We ran AM05 on CdZn5O6 in Cm ((100) biaxial strain, ε = +2.4%) and found that its electron effective mass m* is 0.12 m_0. When In4Ga2P3Sb3 in Cm ((001) biaxial strain, ε = -0.8%) is calculated with MACE-MPA-0+D3(BJ) (machine-learned potential), the cell volume per atom is 28 Å³/atom. We ran PBEsol on Ti6VSiC4 in P-6m2 (+1% biaxial strain in the (10-10) plane) and found that its cell volume per atom is 12 Å³/atom. When RuAl in P-6m2 is calculated with PBE, the lowest ω_opt(Γ) (< 0 if imaginary) is 228.8 1/cm.